First-principles data

the (100) PdGaAl surface in I4mm, no. 107 (10.0 Å slab) was studied in r2SCAN meta-GGA, where its average DOS within approximately ±0.2 eV of the Fermi level equals 0.233 states/eV per atom. AgPt3Au4Al8 in P1 was studied in PET-OMat-S (machine-learned potential), where its K<sub>0</sub> equals 110 GPa.